{"compound": "amorphous In-Ga-Zn-O (In:Ga:Zn = 1:4:1)", "system": "Zn atom (bonded to 4 O; 3.61 Å from the defect) at interstitial H (charge +1; as a hydroxyl; nearest metals Ga at 2.3 Å, In at 2.8 Å, Ga at 3.0 Å, Zn at 3.1 Å and Ga at 3.2 Å)", "method": "LAK on r²SCAN geometries", "remark": "such values missed their lab check; a learned potential made the glass; includes a lasting rearrangement of the glass; the sign means little, as η is near 1", "⁶⁷Zn quadrupolar coupling constant C_Q [MHz]": -14.9}
{"compound": "amorphous In-Ga-Zn oxide (In:Ga:Zn = 2:1:3)", "system": "Zn atom (bonded to 4 O; 3.10 Å from the defect) at an O vacancy holding one H (charge -1; as H on metal; the missing O was bonded to 3 In and 1 Zn; nearest metals In at 2.0 Å, Zn at 2.4 Å, In at 2.4 Å, In at 2.5 Å and Zn at 2.9 Å)", "method": "LAK on r²SCAN geometries", "remark": "such values missed their lab check; a learned potential made the glass; metals trap two of the electrons, and in HSE06 such forms are almost never as stable as charge +1; includes a lasting rearrangement of the glass", "⁶⁷Zn quadrupolar coupling constant C_Q [MHz]": 31.2}
{"compound": "a-Ga-Zn-O (cation ratio Ga:Zn = 1:5)", "system": "Zn atom (bonded to 3 O and 1 H; to 4 O without the defect; 1.85 Å from the defect) at an O vacancy holding one H (charge +1; as H on metal; the missing O was bonded to 4 Zn; nearest metals Zn at 1.8 Å, Zn at 1.9 Å, Zn at 2.6 Å, Zn at 2.7 Å and Zn at 3.1 Å)", "method": "LAK on r²SCAN geometries", "remark": "such values missed their lab check; a learned potential made the glass", "⁶⁷Zn quadrupolar coupling constant C_Q [MHz]": -21.2}
{"compound": "a-Ga-Zn-O (cation ratio Ga:Zn = 1:1)", "system": "Zn atom (bonded to 4 O; 3.28 Å from the defect) at interstitial H (charge -1; as a hydroxyl; nearest metals Ga at 2.4 Å, Zn at 2.5 Å, Zn at 2.5 Å, Ga at 2.8 Å and Ga at 3.0 Å)", "method": "HSE06 on r²SCAN geometries", "remark": "such values missed their lab check; a learned potential made the glass; metals trap two of the electrons", "⁶⁷Zn quadrupolar coupling constant C_Q [MHz]": 33.8}